First-principles data

Crystal  Space group  System  Theory  Site-averaged Se 3d5/2 BE (initial-state approximation) [eV]  Largest initial-state Se 3d5/2 core-level shift between any two sites [eV]
Sc2(SeO3)(SeO4)(TeO3)  P21/c  element: Se  r²SCAN, initial state alone  55.56  1.29